Calculated properties

compound	symmetry	method	result
Ti$_3$PtN	#221	r2SCAN	bulk elastic modulus 217 GPa
CaY$_2$BeO$_5$	#62	HSE06	theoretical direct band gap 4.78 eV